{"formula": "α-quartz silica", "sg": "P3_221", "case": "complex of the F interstitial and a N substitutional on O, charge +1, spin 1/2, about C1 symmetry, nucleus: F with 1 N at 1.33 Å, part of the defect, 1.33 Å from the atom with the most spin", "xc": "hybrid DFT (HSE06)", "remark": "in a test radical the isotropic part was over 25% off the all-electron value", "¹⁹F principal hyperfine coupling constant (smallest in magnitude) [MHz]": -139, "intermediate-magnitude principal value of the ¹⁹F hyperfine tensor [MHz]": -186, "¹⁹F principal hyperfine coupling constant (largest in magnitude) [MHz]": 855, "core contribution to the ¹⁹F Fermi-contact hyperfine coupling [MHz]": -215}